DFT results

- InMnO3 (space group P63/mmc), Sn substituting for Mn, 12.5% Sn: HSE06 (remark: not the ground state) net spin moment of the cell 29 μB, largest spin moment on one atom 3.514 μB
- ordered AgCl0.5Br0.5 (space group R-3m), Hg atom occupying an Ag lattice site, 1 in 14: GGA-PBEsol net spin moment of the cell 0.917 μB, largest spin moment on one atom 0.261 μB
- ZrSiC2 (space group P3m1), vanadium atom occupying a Si lattice site (site 2 of 2), 1 in 8: GGA-PBE net spin moment of the cell 0.999 μB, largest spin moment on one atom 0.116 μB
- ordered AlP0.75As0.25 (space group Amm2), neutral As monovacancy, under -1% of biaxial strain in the (001) plane, 32-atom cell: BLYP net spin moment of the cell 0.979 μB, largest spin moment on one atom 0.234 μB
- SnOS (space group P213), Sc atom occupying a Sn lattice site, 1 in 8: GGA-PBE (remark: doubtful) net spin moment of the cell 0.001 μB, largest spin moment on one atom 0.000 μB
- GaSc4Al2N7 (space group I4mm), C substituting for N (site 7 of 7), 14.3% C: LDA (remark: doubtful) net spin moment of the cell 0.249 μB, largest spin moment on one atom 0.106 μB
- ordered Ge0.75Si0.25 (space group P3m1), Mn atom occupying a Si lattice site (site 2 of 2), 1 in 8: LDA (remark: doubtful: the moment doesn't fit the electron count, so bands are partly filled on this k-mesh) net spin moment of the cell 3.319 μB, largest spin moment on one atom 3.460 μB
- SnGe3Si2N8 (space group Pm), Al atom occupying a Si lattice site (site 1 of 2), 1 in 4: GGA-PBE (remark: doubtful: the moment doesn't fit the electron count, so bands are partly filled on this k-mesh) net spin moment of the cell 0.682 μB, largest spin moment on one atom 0.167 μB